Simulation summary

Task: estimate the PBEsol on r2SCAN geometries result for an excess W atom in non-crystalline HfO2 (defect charge +1, EF at mid-gap, mean over cells (lowest-energy site in each)) (remark: not checked against measurements; a learned potential made the glass; charge or spin leaves the guest in some cells; an electronic state is unsure; the glass settled further in some cells).
Answer: E_sol (ref. bulk W) 3.51 eV and solution energy relative to an isolated W atom -5.63 eV

Q: What does HSE give for the V_O + 2F defect close to the orthorhombic Hf0.5Zr0.5O2(100)/amorphous Al2O3 interface (0.7 angstroms inside the Al2O3 (amorphous) from interface 1) (remark: one site in one model; a metastable level; this method missed its lab check)?
A: The CTL (+1/0) relative to the o-Hf0.5Zr0.5O2 VBM is 1.19 eV.